DFT results

At the scalar-relativistic r²SCAN level, an isolated neutral F–Nb atom pair (spin-polarized (unrestricted), lowest state found) shows a net number of unpaired spins at a separation of 0.5 Å of 0.00, a net number of unpaired spins at a separation of 0.6 Å of 0.00, a net number of unpaired spins at a separation of 0.7 Å of 2, a net number of unpaired spins at a separation of 0.8 Å of 2, a net number of unpaired spins at a separation of 0.9 Å of 2 and a net number of unpaired spins at a separation of 1 Å of 2.

According to binary-encounter-Bethe (BEB) theory on Hartree-Fock orbitals with an ωB97M-V threshold, gaseous TaO2Br (name: bromodioxotantalum) (remark: not checked against measurements; Hartree-Fock's electronic state may differ from DFT's) has a total electron ionization cross section at 12 eV of 0.153 Å², a total electron ionization cross section at 15 eV of 1.20 Å², a total electron ionization cross section at 20 eV of 3.67 Å², a total electron ionization cross section at 30 eV of 6.86 Å², a total electron ionization cross section at 50 eV of 9.51 Å² and a total electron ionization cross section at 70 eV of 10.2 Å².

According to r2SCAN, the 11 O atoms (those within 4 Å of the defect) at an O vacancy (charge 0; the missing O was bonded to 1 In, 1 Ga and 2 Zn; nearest metals Ga at 1.7 Å, Zn at 1.7 Å, Zn at 1.9 Å, In at 2.8 Å and Ga at 3.5 Å) in amorphous In-Ga-Zn oxide (In:Ga:Zn = 1:3:6) (remark: not checked against measurements; a learned potential made the glass) has a site-averaged initial-state O 1s CLBE shift relative to the same sites without the defect of 0.00 eV.

According to PBEsol ΔSCF on r²SCAN+rVV10 geometries, a C atom (in C8H21N2Si; bonded to 3 C and N; C-C 1.52 to 1.53 Å, C-N 1.52 Å) of reacted SiH2(NHtBu)2 (split into C8H21N2Si (on Co and Si) and H (on Co and Si)) on pristine CoSi₂(111) terminated by a complete Si–Co–Si triple layer (adsorbed at a surface density of 0.91 × 10¹⁴ per cm²) (remark: its lab check passed, but had no case like this; other products may be lower) has an E_B(C 1s) (E_F = 0, calibrated to one experimental line) of 286.23 eV.

According to binary-encounter-Bethe (BEB) theory on Hartree-Fock orbitals with an ωB97M-V threshold, gaseous Ga(OSiH3) (name: (siloxo)gallium) (remark: not checked against measurements) has a σ_max (total electron-impact ionization) of 8.29 Å² and an electron ionization (EI) cross-section peak energy of 74 eV.

At the r²SCAN on r²SCAN+rVV10 geometries level, an unsupported (001) nanosheet comprising 2 cationic layers of t-HfO₂ (P42/nmc) (planes indexed using lattice constants 3.6, 3.6, 5.2 Å, after adsorption of 2 H₂O on each face of the 25 Å² cell) (remark: not checked against measurements) shows a bulk energy of the parent phase with respect to monoclinic P21/c bulk of 147.5 meV per cation.

According to ωB97M-V//ωB97X-D3(BJ), the gas-phase ion-pair formation e⁻ + SbH2 → SbH⁺ + H⁻ + e⁻ (remark: not checked against measurements) has a thermochemical onset at 0 K of 10.44 eV.

At the rev-vdW-DF2 on r²SCAN+rVV10 geometries level, one V atom on free-standing pristine monolayer 1T-ZrS2 (remark: not checked against measurements; assumes that the spin changes freely) shows a through-sheet diffusion barrier from where the atom lands of 2.24 eV.

At the DD-PBE0 on HSE06 geometries level, Mn_Ga in ZnGaInO₄ [P2/m] (Ga and Zn ordered in rows, charge +1, spin 3/2, about Cs symmetry, nucleus: In with 6 O at 2.13 to 2.26 Å, 3.62 Å from the atom with the most spin, mean of 2 alike) shows a net unpaired spin inside the atomic Voronoi polyhedron of 0.003 electrons.

At the RPBE level, diffusion of the Al self-interstitial along the coincidence interface of Al3Sc(111) with Ta-terminated WC-type TaN(0001) (1:4 heterointerface supercell, azimuthal angle 0°, misfit strain of -1.6% and -1.6% accommodated in TaN) (remark: the same calculation in r2SCAN missed its lab check; an idealized interface) shows a point-defect segregation energy from bulk Al₃Sc (negative if exothermic) of -0.94 eV.

According to rev-vdW-DF2, CH₂C* dissociation to CHC* + H* on the CoSi(100) surface exposing both Co and Si has a TS C···H distance (bond cleavage) of 1.78 Å, a magnitude of the TS imaginary frequency with the slab atoms held fixed of 651 1/cm, a net QTAIM charge on the adsorbate in the transition state of -1.66 e and a ZPE(TS) − ZPE(reactant state) of -0.15 eV.

According to r²SCAN+rVV10//PBE0-D3(BJ), the gas-phase reaction Al(N(CH3)2)2(EtCp) → Al(cyclo[C(CH2CH2)CHCHCHCH])(N(CH3)2) + HN(CH3)2 (remark: not checked against measurements) has a ΔH_rxn at 298 K of 141.9 kJ mol⁻¹.

According to LDA, TiO₂ (rutile phase, 8-f.u. supercell, 2 Ti replaced with Si) (single quasirandom supercell with Cm symmetry at zero stress, a ≤ b along the ideal rutile axes) (remark: the same calculation in PBEsol on the r2SCAN+rVV10 structure missed its lab check; its symmetry isn't settled) has an a-axis high-frequency permittivity ε_∞ of 6.31, an ε_∞ along b of 6.31 and a cc component of the high-frequency dielectric tensor ε_∞ of 7.38.

According to HSE06-D3//r²SCAN+rVV10, W(CO)₆ precursor or reactant on an unpassivated monoclinic ZrO₂(-111) surface (adsorbed without dissociation, 0.75/nm²) (remark: not checked against measurements) has an electronic adsorption energy ΔE_ads, exothermic negative of -1.65 eV.

At the HSE06 level, interstitial Ti in YAG (Y3Al5O12) [Ia-3d] (with the pure elements as reservoirs) (remark: a lower state may be missing; a hybrid suits this metal reservoir poorly; not checked against measurements) shows an E_form at the VBM (q = -2) of 19.20 eV.

At the HSE06 level, Taᵢ in Si (total magnetic moment 1 μB for q = 0 and 0 μB for q = -1) (remark: such barriers missed their lab check, and real ones can be far lower) shows an E_b,n (classical, CC diagram, q = 0 before capture) of 0.03 eV and a Marcus-theory energy barrier to electron capture, initial charge 0 of 0.02 eV.